formula; space group; system; functional; resistivity ρ at 300 K [μΩ-cm]
Ir2Cu; I4/mmm; -; r²SCAN; 11.8
CuAg₂; P6₃/mmc; -; PBEsol; 2.8
Hf3TiC4; Cmmm; -; PBEsol; 15.0
HfTaNbC3; P3m1; +2.4% biaxial strain in the (11-20) plane, other dimensions held; PBEsol; 25.6